{"formula": "baddeleyite-type hafnium oxide", "case": "Al_{Hf}-Al_{Hf} pair, spin magnetic moments of 0 and 1 μB in charge states 0 and -1, respectively, metastable in charge state -1", "xc": "HSE06 hybrid DFT", "remark": "a lower electronic state was found; one charge is never the lowest (negative U); from an extrapolated curve; such barriers missed their lab check, and real ones can be far lower", "classical activation energy for electron capture at charge 0, from the CC diagram [eV]": 0.06, "Marcus barrier height for electron trapping at the defect with charge 0 [eV]": 0.00}
{"formula": "InGaZnO₄ (IGZO)", "sg": "No. 10", "case": "Al_{Zn}-Va_{Ga} pair, ordered-cation model, N↑ − N↓ equivalent to 1 μB at q = -1 and 0 μB at q = -2", "xc": "DD-r2SCAN", "remark": "one charge is never the lowest (negative U); the same atoms are lower as another defect; from an extrapolated curve; such barriers missed their lab check, and real ones can be far lower", "ΔE_b for hole capture, q = -2 (classical, from potential energy curves along the configuration coordinate) [eV]": 0.27}
{"formula": "β-gallium oxide", "case": "Hf_{Ga}-Va_{O} pair, on a 6-coordinated Ga (⟨Ga–O⟩ = 2.00 Å) and a 4-coordinated O (⟨O–Ga⟩ = 2.01 Å), M = 1 μB (q = +2) and 0 μB (q = +1), metastable structure at q = +2, +1", "xc": "DD-r2SCAN", "remark": "one charge is never the lowest (negative U); the pair isn't bound at some charges; the host also self-traps holes; such barriers missed their lab check, and real ones can be far lower", "ΔE_b for hole capture, q = +1 (classical, from potential energy curves along the configuration coordinate) [eV]": 0.76, "Marcus-theory energy barrier to hole capture, initial charge +1 [eV]": 0.61}
{"formula": "alpha-quartz SiO2", "sg": "P3221", "case": "Sn on Si's site next to interstitial H, net spin 1 μB at charge 0 and 0 μB at charge -1", "xc": "HSE06 hybrid DFT", "remark": "it has rearranged away from the named sites; the carrier changes its orbital on the way; such barriers missed their lab check, and real ones can be far lower", "classical activation energy for electron capture at charge 0, from the CC diagram [eV]": 1.26, "Marcus barrier height for electron trapping at the defect with charge 0 [eV]": 0.48, "Marcus-theory energy barrier to hole capture, initial charge -1 [eV]": 1.19}